Task: estimate the r²SCAN+rVV10 result for one CO2 molecule in amorphous SiOCN (hydrogen content 11 at.%, cell composition Si₄₀O₄₀N₁₈C₁₀H₁₄) (most stable site in a single supercell, center 2.89 Å from the nearest unperturbed host atom, shortest guest–host distance d(O–H) = 2.57 Å, static) (remark: the glass is a bond-switching model; for the intact gas, which may also react with the glass).
Answer: highest harmonic normal-mode frequency of the gas species with the glass network fixed 2410 cm-1, 2nd highest guest harmonic frequency in the frozen-host approximation 1350 cm-1, guest harm. vib. freq. (3rd highest, glass fixed) 640 cm-1, harmonic wavenumber ν̃ of the 4th highest guest mode in a rigid glass matrix 620 cm-1, harmonic wavenumber ν̃ of the 5th highest guest mode in a rigid glass matrix 110 cm-1 and harmonic wavenumber ν̃ of the 6th highest guest mode in a rigid glass matrix 80 cm-1